aqueous [Hf(H2PO4)2(H2O)6]²⁺, dodecahedral, singlet, ligand bound by 2 phosphoryl O, protonated at phosphoryl O ×4; ligand, in any protonation state: phosphate by ωB97M-V/SMD//B3LYP-D4 with no outer waters -> minimum WBI(Hf–O_phosphoryl, ligand) 0.63, max. Wiberg bond order Hf···O (ligand phosphoryl) 0.66, smallest Wiberg bond order among the Hf–OH2 bonds 0.34, maximum Hf–OH₂ Wiberg bond index 0.40